Computed values

OH-terminated amorphous SiO2 (4.1 OH nm⁻²), bis(ethylcyclopentadienyl)ruthenium adsorbed on a full inhibitor layer of 1,3-diisopropylimidazol-2-ylidene (bound by IiPr + H* → C9H17N2*; 0.7 per nm²), 1.45 nm² cell by transition-state theory on optB88-vdW//r2SCAN+rVV10 (remark: not checked against measurements; one patch of a glass that a learned potential made; the slab has a lower form; with estimated vibrations) -> Arrhenius activation energy E_a,des for desorption of the intact molecule, T = 250 °C 1.04 eV, log10 k_des (k_des in s⁻¹) for desorption of the intact molecule at 150 °C 5.8, log10 k_des (k_des in s⁻¹) for desorption of the intact molecule at 250 °C 8.2, log10 k_des (k_des in s⁻¹) for desorption of the intact molecule at 350 °C 9.8
OH-terminated amorphous HfO2 (6.7 OH nm⁻²), HfCl4 adsorbed on a full inhibitor layer of methanesulfonic acid (bound by MeSO3H + OH* → CH3SO3* + H2O; 4.2 per nm²), less one molecule per cell,, 1.19 nm² cell by transition-state theory on rev-vdW-DF2//r2SCAN+rVV10 (remark: not checked against measurements; one patch of a glass that a learned potential made; the reference layer relaxed to a lower form; with estimated vibrations) -> Arrhenius activation energy E_a,des for desorption of the intact molecule, T = 250 °C 0.91 eV, log10 k_des (k_des in s⁻¹) for desorption of the intact molecule at 150 °C 6.7, log10 k_des (k_des in s⁻¹) for desorption of the intact molecule at 250 °C 8.8, log10 k_des (k_des in s⁻¹) for desorption of the intact molecule at 350 °C 10.2
amorphous Si3N4 with surface densities of 4.3 NH2 and 4.3 NH per nm², dicarbonyl(methylcyclopentadienyl)(nitrosyl)molybdenum adsorbed, 1.16 nm² cell by transition-state theory on optB88-vdW//r2SCAN+rVV10 (remark: not checked against measurements; one patch of a glass that a learned potential made; the slab has a lower form) -> Arrhenius activation energy E_a,des for desorption of the intact molecule, T = 250 °C 0.89 eV, log10 k_des (k_des in s⁻¹) for desorption of the intact molecule at 150 °C 7.5, log10 k_des (k_des in s⁻¹) for desorption of the intact molecule at 250 °C 9.5, log10 k_des (k_des in s⁻¹) for desorption of the intact molecule at 350 °C 10.9, log10 k_des (k_des in s⁻¹) for desorption of the intact molecule at 450 °C 11.8
bare Ru(0001), (cyclopentadienyl)tris(dimethylamido)hafnium adsorbed on a full inhibitor layer of (dimethylamino)trimethylsilane (bound by SiMe3(NMe2) → SiC5H14N* + ½ H2; 1.9 per nm²), less one molecule per cell,, 1.57 nm² cell by transition-state theory on optB88-vdW//r2SCAN+rVV10 (remark: not checked against measurements; with estimated vibrations) -> Arrhenius activation energy E_a,des for desorption of the intact molecule, T = 250 °C 1.97 eV, log10 k_des (k_des in s⁻¹) for desorption of the intact molecule at 150 °C 0.4, log10 k_des (k_des in s⁻¹) for desorption of the intact molecule at 250 °C 4.9, log10 k_des (k_des in s⁻¹) for desorption of the intact molecule at 350 °C 7.9
bare W(110), tetrakis(dimethylamido)hafnium adsorbed on a full inhibitor layer of (diethylamino)trimethylsilane (bound by SiMe3(NEt2) → SiC7H18N* + ½ H2; 2.0 per nm²), less one molecule per cell,, 1.48 nm² cell by transition-state theory on r2SCAN+rVV10 (remark: not checked against measurements; with estimated vibrations) -> Arrhenius activation energy E_a,des for desorption of the intact molecule, T = 250 °C 1.89 eV, log10(A_des / s⁻¹) for molecular desorption at 250 °C 23.7, log10 k_des (k_des in s⁻¹) for desorption of the intact molecule at 150 °C 1.1, log10 k_des (k_des in s⁻¹) for desorption of the intact molecule at 250 °C 5.5, log10 k_des (k_des in s⁻¹) for desorption of the intact molecule at 350 °C 8.4
bare Cu(111) surface, TaCl5 adsorbed, 0.88 nm² cell by transition-state theory on rev-vdW-DF2//r2SCAN+rVV10 (remark: this method missed its lab check on desorption) -> Arrhenius activation energy E_a,des for desorption of the intact molecule, T = 250 °C 0.88 eV, log10 k_des (k_des in s⁻¹) for desorption of the intact molecule at 150 °C 6.1, log10 k_des (k_des in s⁻¹) for desorption of the intact molecule at 250 °C 8.1, log10 k_des (k_des in s⁻¹) for desorption of the intact molecule at 350 °C 9.5, log10 k_des (k_des in s⁻¹) for desorption of the intact molecule at 450 °C 10.4